Formula & System & Method & Remark & Result \\
\hline
argutite (germania) & N$_{O}$, N$_{defect}$ = 1e20 cm^-3, charge state -1, free-carrier scattering omitted & HSE06 (partly with r²SCAN force constants) + T-matrix and Boltzmann transport & the same calculation in r2SCAN missed its lab check on dopants that give free carriers & mean phonon-defect scattering rate from the mass change alone (1.5 THz) 0.00011 ns⁻¹; mean phonon-defect scattering rate from the mass change alone (2 THz) 0.00034 ns⁻¹; mean phonon-defect scattering rate from the mass change alone (3 THz) 0.0016 ns⁻¹; mean phonon-defect scattering rate from the mass change alone (4 THz) 0.0043 ns⁻¹; mean phonon-defect scattering rate from the mass change alone (6 THz) 0.027 ns⁻¹; mean phonon-defect scattering rate from the mass change alone (8 THz) 0.21 ns⁻¹ \\
a-Si$_3$N$_4$ with 4.3 NH$_2$/nm² and 4.3 NH/nm² & surface N atom (bonded to H and 2 Si, and to In of the adsorbate; 0.8 Å below the adsorbate-free surface's top heavy atom) beside reacted InMe3 (split into C2H6In (on N) and CH3 (on Si)), adsorbate coverage of 0.86 per nm² & HSE06 ΔSCF on r²SCAN+rVV10 geometries & its lab check passed, but had no case like this; one small patch, and a learned potential made the glass; the surface is metastable, as it has a lower form; other products may be lower & core-level N 1s binding energy (from the vacuum level of the adsorbate-free surface, calibrated to one measured line) 402.26 eV; core-level N 1s binding-energy shift (relative to the substrate's own line) 1.19 eV \\